DFT results

Compound	Case	Method	E_sol(Sn_N) [eV]	Heat of solution of tin on the nitrogen sublattice at the solubility limit [eV]	Volume change per Sn atom substituting for N [Å^3]
B1 hafnium(III) nitride	Sn as a dilute alloying solute	r2SCAN	7.66	7.95	23.3